Calculations on CsLuO2 (space group R-3m) with DFT (PBEsol) yield a hole effective mass (harmonic mean over directions) of 1.033 m₀.
Calculations on La3Rh2CdGa2 (space group Amm2) (lattice fixed to that of La3Rh2InGa2) with DFT (PBEsol) yield a mean density of states in a window of roughly ±0.2 eV centred on EF of 0.803 states/eV per atom.
With SevenNet-0 (machine-learned potential), we obtain for ordered Cd0.25Mg0.75S0.625Te0.375 (space group P3m1) (under biaxial strain of +1% in the (0001) plane, other dimensions fixed) a strain-induced change in total energy of 1.731 meV/atom and an average of the two in-plane principal stresses (tension taken as positive) of 0.977 GPa.
With DFT-LDA, we obtain for TiSi4C4Sn (space group Cm) a calculated E_gap of 0.00 eV.
With PBEsol+SOC, we obtain for Rh2Co3 (space group I4/mmm) a mean density of states in a window of roughly ±0.2 eV centred on EF of 1.345 states/eV per atom, a largest local spin magnetic moment μ_spin of 1.655 μ_B and a magnitude of the largest atomic orbital magnetic moment of 0.068 μ_B.
With HSE06@PBE, we obtain for 2H-LiTaS2 (space group P63/mmc) a calculated smallest direct gap of 2.072 eV.
With r2SCAN+rVV10, we obtain for BiCrCl6 (space group C2) a magnetic moment per atom of 0.38 μ_B/atom.
With BLYP, we obtain for AgCu4NiSn2 (space group Pm) ((010)-plane biaxial strain: -1%) a mean density of states in a window of roughly ±0.2 eV centred on EF of 0.368 states/eV per atom.